Computed values

With SevenNet-0 (machine-learned potential), we obtain for the neutral copper interstitial in SnSi7C2Ge6 (space group Imm2) (32-atom supercell, referenced to the pure elements) (remark: doubtful: it relaxed to a cell whose proportions differ from the given one's by over 8%) a formation energy of 0.78 eV.